Computed values

[r2SCAN] orthorhombic strontium nickel silicide (SrNi2Si2) (space group Fddd, #70): N(E_F) = 0.58 per eV per atom
[r2SCAN] Ir4Zn5Ga (space group C2/m): N(E_F) = 0.23 per eV per atom
[r2SCAN] hexagonal intermetallic LaPt3Au2 (space group P6/mmm, #191): N(E_F) = 0.45 per eV per atom
[r2SCAN] monoclinic intermetallic Pd2Pt8Cu (space group C2/m, #12): N(E_F) = 1.23 per eV per atom
[r2SCAN] orthorhombic intermetallic NiCu14Au (space group Amm2, #38): N(E_F) = 0.33 per eV per atom
[r2SCAN] rhombohedral intermetallic Ta2V3Co (space group R-3m, #166): N(E_F) = 0.77 per eV per atom
[r2SCAN] rhombohedral strontium aluminum fluoride (SrAlF6) (space group R-3m, #166): N(E_F) = 0.49 per eV per atom
[r2SCAN] Fe3Co (space group P2/m): N(E_F) = 0.33 per eV per atom